Calculated properties

Crystal & System & Method & mag. moment on the GeCl (atomic spheres, 181.24 fs) [μ_B] & mag. moment on the GeCl (atomic spheres, 221.42 fs) [μ_B] & mag. moment on the GeCl (atomic spheres, 261.61 fs) [μ_B] \\
\hline
Ge(111), with one Cl on each top Ge atom & recoil ejection of GeCl from the surface, kick along the outward normal to the group GeCl as a whole, which has 3 Ge-Ge bonds to the surface and whose Ge lies 2.16 Å below the highest atom, 1.25 nm² cell at 0 K, one trajectory after a recoil of 5.81 eV & r²SCAN molecular dynamics & 0.13 & 0.21 & 0.25 \\